GeS (F-43m, no. 216); PBE; energy relative to the rock-salt phase: 248.3 meV atom⁻¹
CsCl-type CsBr (Pm-3m); PBE+D4+SOC (remark: doubtful: it includes the strain energy of another functional's geometry); energy relative to the rock-salt phase: 10.96 meV atom⁻¹